First-principles data

Within RPBE//r²SCAN+rVV10, the reaction InH2* + F* → In vacancy + InH2F(g) at a top In atom (originally bonded to 3 O and 3 F) on fluorinated bixbyite In2O3(111), with 3.4 F per nm² (1.78 nm² cell) (remark: not checked against measurements; a state may be metastable) is found to have a ΔE_des of the etch product of 1.81 eV. The reaction Al(Me2amd)* + 2 F* → Al vacancy + AlF2(Me2amd)(g) (Me2amd = N,N'-dimethylacetamidinate) at a top Al atom (originally bonded to 4 F and 2 O) on glassy AlOF (reconstructed surface, 1.39 nm² cell) was studied in HSE06-D3(BJ)//r²SCAN+rVV10 (remark: not checked against measurements; one site of one small amorphous model), where its ΔE_des of the etch product equals 5.24 eV. Within HSE06-D3(BJ)//r²SCAN+rVV10, the reaction Hf(hfac)4* → Hf vacancy + Hf(hfac)4(g) at a top Hf atom (originally bonded to 4 O and 3 Cl) on m-HfO₂(1̄11) chlorinated to 9.2 Cl per nm² (A = 1.31 nm² per surface cell) (remark: not checked against measurements; crowded by its periodic images; includes the strain of a crowded layer; may include a rearrangement of the surface) is found to have a ΔE_des of the etch product of 1.45 eV. Within RPBE//r²SCAN+rVV10, the reaction Ni(acac)* + Cl* → NiCl(acac)(g) at the added Ni atom (originally bonded to 4 Cl) on NiCl₂ (101̄4) with one NiCl₂ unit added (A = 1.44 nm² per surface cell) (remark: not checked against measurements) is found to have a ΔE_des of the etch product of 0.28 eV. Within RPBE//r²SCAN+rVV10, the reaction Y(acac)* + 2 F* → Y vacancy + YF2(acac)(g) at a top Y atom (originally bonded to 3 O and 3 F) on Y₂O₃(111) (bixbyite, Ia-3, fluorinated surface, 3.1 F/nm²) (A = 1.94 nm² per surface cell) (remark: not checked against measurements; a state may be metastable) is found to have a ΔE_des of the etch product of 4.47 eV. Within HSE06-D3(BJ)//r²SCAN+rVV10, the reaction La(py)* + 3 F* → La vacancy + LaF3(py)(g) (py = pyridine) at a top La atom (originally bonded to 9 F) on LaF₃ (0001) surface (A = 1.33 nm² per surface cell) (remark: not checked against measurements) is found to have a ΔE_des of the etch product of 5.76 eV. The reaction ZrCl3* + F* → ZrFCl3(g) at the added Zr atom (originally bonded to 6 F) on β-ZrF₄(100) with one extra ZrF₄ unit (A = 1.54 nm² per surface cell) was studied in rev-vdW-DF2//r²SCAN+rVV10 (remark: not checked against measurements), where its ΔE_des of the etch product equals 1.18 eV. Within rev-vdW-DF2//r²SCAN+rVV10, the reaction AlI3* → AlI3(g) at the added Al atom (originally bonded to 5 F) on α-AlF3(01-12) with one added AlF3 unit (1.92 nm² cell) (remark: not checked against measurements; a state may be metastable) is found to have a ΔE_des of the etch product of 2.24 eV. Within HSE06-D3(BJ)//r²SCAN+rVV10, the reaction Hf(CH3)3* + F* → Hf vacancy + HfF(CH3)3(g) at a top Hf atom (originally bonded to 6 F) on glassy HfOF₂ (A = 1.39 nm² per surface cell) (remark: not checked against measurements; one site of one small amorphous model) is found to have a ΔE_des of the etch product of 2.26 eV. The reaction Ga(OiPr)* + 2 F* → Ga vacancy + GaF2(OiPr)(g) at a top Ga atom (originally bonded to 3 F and 2 O) on fluorinated β-Ga₂O₃(010) with 11.6 F/nm² (A = 1.37 nm² per surface cell) was studied in HSE06-D3(BJ)//r²SCAN+rVV10 (remark: not checked against measurements; the surface is metastable, as it has a lower form), where its ΔE_des of the etch product equals 5.00 eV. The reaction Ga(CH3)2* + F* → GaF(CH3)2(g) at the added Ga atom (originally bonded to 6 F) on GaF₃ (011̄2) with one GaF₃ unit added (A = 2.01 nm² per surface cell) was studied in HSE06-D3(BJ)//r²SCAN+rVV10 (remark: not checked against measurements; a state may be metastable), where its ΔE_des of the etch product equals 2.51 eV. The reaction Ru(HCOO)2* → Ru(HCOO)2(g) at the added Ru atom (originally bonded to 3 Ru) on Ru(0001) carrying one adatom (A = 1.57 nm² per surface cell) was studied in RPBE//r²SCAN+rVV10 (remark: not checked against measurements; its electronic state is in doubt), where its ΔE_des of the etch product equals 2.71 eV. The reaction Ca(CH3COO)* + F* → Ca vacancy + CaF(CH3COO)(g) at a top Ca atom (originally bonded to 7 F) on CaF2(111) (1.52 nm² cell) was studied in ωB97M-V//r²SCAN+rVV10 (remark: not checked against measurements), where its ΔE_des of the etch product equals 6.09 eV. The reaction Mn(PMe3)* + 2 Cl* → Mn vacancy + MnCl2(PMe3)(g) at a top Mn atom (originally bonded to 5 Cl) on MnCl₂ (101̄4) surface (A = 1.58 nm² per surface cell) was studied in RPBE//r²SCAN+rVV10 (remark: not checked against measurements), where its ΔE_des of the etch product equals 0.77 eV. The reaction CoCl2(CO)2* → CoCl2(CO)2(g) at the added Co atom (originally bonded to 3 Co) on Co(0001) with an adatom (1.31 nm² cell) was studied in r²SCAN+rVV10 (remark: not checked against measurements; a state may be metastable; another spin state is close in energy), where its ΔE_des of the etch product equals 4.52 eV. The reaction Sn(acac)3* + F* → Sn vacancy + SnF(acac)3(g) at a top Sn atom (originally bonded to 6 F) on SnF₄ (001) surface (A = 1.65 nm² per surface cell) was studied in HSE06-D3(BJ)//r²SCAN+rVV10 (remark: not checked against measurements; a state may be metastable; crowded by its periodic images), where its ΔE_des of the etch product equals 3.69 eV.